At the vdW-DF-cx level, ordered W<sub>0.5</sub>Mo<sub>0.5</sub>O<sub>3</sub> (Amm2) shows an average volume per atom of 12.5 Å3/atom.
According to PET-OMat-S (machine-learned potential), ordered Ga<sub>0.5</sub>Al<sub>0.5</sub>As<sub>0.5</sub>Sb<sub>0.5</sub> (R3m) has a modulus of rigidity (Hill average) of 33.09 GPa, an E<sub>Hill</sub> of 82.71 GPa, an elastic constant C<sub>11</sub> of 106.5 GPa, an elastic constant C<sub>12</sub> of 33.36 GPa, an elastic constant C<sub>13</sub> of 26.27 GPa and an elastic constant C<sub>33</sub> of 111.1 GPa.
At the PBEsol level, LiAgCl<sub>3</sub> (R3c) (remark: doubtful: it includes the strain energy of another functional's geometry) shows an E<sub>f</sub> of -0.96 eV per atom.
At the MACE-MPA-0 (machine-learned potential) level, PdTiSi2 (Pmn21) shows an E<sub>f</sub> of -0.47 eV per atom.
According to r²SCAN+rVV10, Li6CoMnN4 (I222) (remark: doubtful) has a DOS within ~0.4 eV of E<sub>F</sub> of 0.400 states/eV per atom.
At the PBEsol level, chalcopyrite copper gallium diselenide (I-42d) (-0.5% uniaxial strain along [001]) (remark: doubtful: the gap is so narrow that the bands may be crossed or inverted) shows a calculated E<sub>g</sub> (direct) of 0.121 eV. In experiments on unstrained CuGaSe2 (chalcopyrite, I-42d), the band gap is 1.7 eV.
According to r2SCAN, MnIrB<sub>2</sub>P<sub>2</sub> (P1) (remark: doubtful: it includes the strain energy of another functional's geometry) has an E<sub>f</sub> of -0.04 eV per atom.
According to SevenNet-0 (machine-learned potential), WMnZnAl9 (P-6m2) (remark: without LO-TO splitting) has a highest-frequency Γ mode without LO–TO splitting of 358 cm-1.